Calculated properties

- rhombohedral Y₂Co₃Si (101̄1) surface (R3̄m), spin polarization neglected: DFT (PBEsol) workfunction 3.07 eV
- orthorhombic LaCoAl₄ (Pmma): DFT (r2SCAN) formation energy E_f of the most favorable swap defect between two different elements 2.50 eV
- BaAs3 (C2/m): DFT (r2SCAN) magnetization M 0.00 Bohr magnetons per atom
- orthorhombic BaSrAg₃ (Cmcm): DFT (r2SCAN) V/N 30.6 Å³ per atom
- hexagonal DyZnGa (101̄2) surface (P6₃/mmc): DFT (r2SCAN) workfunction 3.53 eV
- rhombohedral Ca₂Pd₆Sb (R3̄m): DFT (r2SCAN) E_f -0.61 eV/atom
- tetragonal Cu₂BeGeS₄ (I4̄): DFT (r2SCAN) mass density 4.08 g/cm3, formation energy with respect to competing phases -1 meV atom⁻¹, cohesive energy 4.03 eV/atom
- triclinic Bi₁₄WO₂₄ (P1): DFT (r2SCAN) calculated direct band gap 3.20 eV
- stannite-type Cu₂CdSnS₄: an optimally tuned hybrid with spin-orbit coupling calculated Eg 1.16 eV [measured: band gap = 1.39 eV (tetragonal)]
- orthorhombic CrOF (010) surface (Pmn2₁): r2SCAN+U+rVV10 E_vac − E_VBM 6.38 eV
- Ba2GaN (Pnma), neutral N vacancy: DFT (r2SCAN) vacancy-induced change in total magnetic moment 0.00 μB
- tetragonal ErAsSe (001) surface (P4/nmm): r2SCAN+rVV10 workfunction 5.91 eV